crystal; symmetry; method; result
K3Na6AsP2; Immm; r2SCAN; mean distance from As to its 8 nearest neighbours 3.160 Å
Cs8AsPI2; C2/m; r2SCAN; "mean distance from As to its 8 nearest neighbours 3.681 Å; mean distance from P to its 8 nearest neighbours 3.632 Å"